Simulation summary

Within r2SCAN+rVV10, the point defect $\mathrm{Zn_{Ag}}$ in barium silver fluoride BaAg$_{2}$F$_{8}$ in I422 (1-in-6 replacement) is found to have a total spin moment per cell of 1 μ_B and a max. atomic spin moment m$_{s}$ of 0.293 μ_B.

Within PBEsol, the magnesium vanadium zirconium oxide MgV$_{2}$ZrO$_{6}$ in R3 is found to have a max. atomic spin moment m$_{s}$ of 1.564 μ_B.

Within rev-vdW-DF2, In$_{5}$Ga$_{2}$As$_{2}$Sb$_{5}$ in Cm is found to have a DOS within ~0.4 eV of E$_{F}$ of 0.070 states/eV per atom.

Within rVV10, the tin zirconium oxide SnZrO$_{3}$ in R$\bar{3}$ is found to have an elastic constant C$_{13}$ of 17.56 GPa, an elastic constant C$_{33}$ of 25.75 GPa, an elastic constant C$_{44}$ of 10.19 GPa and a Poisson's ratio (Voigt–Reuss–Hill average) of 0.263.

Within vdW-DF-cx, the neutral point defect $\mathrm{V_{Zr}}$ in ordered Hf$_{0.75}$Zr$_{0.25}$P in P3m1 (pure-element reservoirs, 32-atom supercell) (remark: doubtful: it includes the strain energy of another functional's geometry) is found to have a defect formation enthalpy ΔH$_{f}$ of 4.16 eV.

Cu$_{3}$ScAl$_{2}$SiSe$_{8}$ in P$\bar{4}$ was studied in r2SCAN, where its average volume per atom equals 23.0 Å^3/atom.

intermetallic Co$_{2}$NiGa$_{3}$ in P$\bar{3}$m1 was studied in HSE06, where its DOS within ~0.4 eV of E$_{F}$ equals 0.261 states/eV per atom, its spin polarization near the Fermi level equals -11.44 % and its max. atomic spin moment m$_{s}$ equals 1.566 μ_B.

Within LDA (VWN), intermetallic ZrPd$_{2}$In(110) surface in P4/mmm (t$_{film}$ = 9.6 Å) is found to have a DOS within ~0.2 eV of E$_{F}$ of 0.689 states/eV per atom.

Within r2SCAN, P substituting for C (site 2 of 2) in Hf5Ga2C3 in C2/m (1 in 9) is found to have a substitutional energy of 0.73 eV.

intermetallic Pt$_{8}$Pd(110) surface in I4/mmm (t$_{film}$ = 17.6 Å) was studied in HSEsol, where its DOS within ~0.2 eV of E$_{F}$ equals 1.226 states/eV per atom.

A sheet of ScTaO4 in P2/m (1 layer) was studied in LDA, where its ionization potential (IP) equals 8.34 eV.

Within PBEsol, the point defect $\mathrm{Se_{O}}$ in barium bismuth oxide BaBi$_{2}$O$_{6}$ in P$\bar{3}$1m (1-in-18 replacement) is found to have a substitutional energy of 2.05 eV.

Within PET-OMAD-S (machine-learned potential), a freestanding sheet of tungsten ditelluride in Pmn2$_{1}$ (1 layer thick) (remark: doubtful: it includes the strain energy of another functional's geometry) is found to have a formation energy from the elements of -0.06 eV per atom.

Within PBEsol, the scandium gallium nitride Sc$_{6}$GaN$_{7}$ in I4/mmm is found to have a formation energy from the elements of -1.77 eV per atom.

Within PBEsol, Pb substituting for Al (site 2 of 3) in GaAl3As4 in P3m1 (1 in 12) is found to have a calculated HOMO-LUMO energy gap ΔE$_{HL}$ of 0.000 eV.

The (11-20) surface of Hf3N in P6322 (13.8 Å film) was studied in r2SCAN, where its surface energy equals 2.81 J/m^2.

intermetallic MgAuAg$_{3}$(110) surface in Cmcm (t$_{film}$ = 7.9 Å) was studied in HSE06 (remark: doubtful: the k-mesh, or the interpolation on it, may be too coarse), where its work function equals 3.93 eV.

Within r2SCAN, a (111) slab of nickel nitride Ni$_{8}$N in Fm$\bar{3}$m (t$_{film}$ = 12.3 Å) is found to have a surface energy of 2.11 J/m^2.

A neutral S vacancy in NaAuS in P63/mmc (24-atom cell, from the pure elements) was studied in PET-OMat-S (machine-learned potential) (remark: doubtful: the cell's symmetry or starting geometry may have kept it from a lower structure), where its defect formation enthalpy ΔH$_{f}$ equals 1.69 eV.

Within HSE06, a neutral Cl-on-Ni antisite in Fr2NiCl6 in Fm-3m (36-atom cell, from the pure elements) (remark: doubtful: it includes the strain energy of another functional's geometry) is found to have a defect formation enthalpy ΔH$_{f}$ of 6.97 eV.

Within HSE06, intermetallic Pt$_{5}$In$_{2}$(010) surface in Cccm (t$_{film}$ = 12.2 Å) is found to have a DOS within ~0.2 eV of E$_{F}$ of 0.357 states/eV per atom.

RbFeO$_{6}$I in P312 was studied in r2SCAN+rVV10 (remark: doubtful), where its hole effective mass m$_{h}$* harmonically averaged over directions equals 3.551 m0.

The (100) surface of FrNa2P in Pmmn (9.9 Å film) was studied in PBEsol, where its electron affinity (EA) equals 2.65 eV.

Within LDA, intermetallic Ca$_{4}$YIn$_{5}$(110) surface in P4/mmm (t$_{film}$ = 10.7 Å) (remark: doubtful: it includes the strain energy of another functional's geometry) is found to have a surface energy of 0.87 J/m^2.